O grain-boundary diffusion in fcc Au along the Σ5 (310)[001] symmetric tilt boundary by DFT (PBEsol) (remark: the same calculation in r2SCAN missed its lab check) => segregation energy from the Au lattice interior, most stable bulk site as reference (negative = stable segregation) -0.76 eV